According to r²SCAN molecular dynamics, one impact of a neutral 50 eV Ar atom on (2×1)-O phase on Mo(110), with half a monolayer of O in threefold hollow sites (at normal incidence, aiming point 0.1 Å from the highest-lying atom (O), impact line 0.10 Å from O 1.1 Å higher than the top and 1.65 Å from Mo at the top, slab temperature 0 K) (remark: one trajectory, not a mean) has a final E<sub>k</sub>(remaining atoms) at t = 672 fs of 9.50 eV, a ΔE<sub>pot</sub>(t<sub>end</sub> = 672 fs) of 12.77 eV and a cumulative energy removed by heat-bath damping at the end of the run (t = 672 fs) of 26.60 eV.
According to r2SCAN, N-decorated O vacancy near the interface of amorphous SiO<sub>2</sub> on amorphous InGaZnO<sub>4</sub> (interface model 2) (z = 6.6 Å into amorphous InGaZnO<sub>4</sub>, with z = 0 at interface 1) (remark: one site in one model; shallow levels aren't counted; the passivant doesn't stay bonded at the defect; the defect moves or rebonds away from this site; includes a wider rearrangement of the stack; a more oxidized form may be more stable) has a stable charge state at the a-InGaZnO<sub>4</sub> VBM of 5 e.